Computed values

r2SCAN run on hydrogen at the Σ13 (510)[001] symmetric tilt boundary of body-centered cubic W, one solute atom per 0.77 nm² (remark: only its sign was checked against measurements) finished: Δ(2γ_int) per solute atom in the Rice-Wang model, solute at its most stable site on either fracture surface (negative = embrittling) = -0.63 eV, areal change in separation energy caused by the solute, for the most favorable site on either fracture surface = -0.13 J/m^2
PBEsol run on Fe-doped Cu Σ5 (310)[001] symmetric tilt grain boundary (fcc), one solute atom per 0.81 nm² (remark: only its sign in r2SCAN was checked against measurements) finished: Rice-Wang change in work of separation per solute atom, solute left in its as-cleaved position (negative if embrittling) = 0.50 eV